Computed values

Compound  Case  Theory  Remark  Mean length of the stretching bonds [Å]  Cartesian force constant between the bond's two atoms (along the bond) [eV/Å²]
alpha-cristobalite SiO2 (101) surface carrying 4.9 × 10¹⁴ single silanols/cm²  band of the C-H stretch of CH bonded to two C and Ru (the lower in wavenumber of 2 such; 3 modes per cell) at the reacting site after the step Ru(chd)(CO)3 → Ru(chd)(CO)2* + CO (chd = 1,3-cyclohexadiene), in-plane cell area of 1.6 nm²  r2SCAN+rVV10  the product may have lower forms  1.088  31.6